Simulation summary

## CuSbAs$_2$ (space group I$\bar{4}$2d, #122)
r2SCAN+rVV10 results
(ρλ)_max (worst transport axis): 126 ×10⁻¹⁶ Ω m²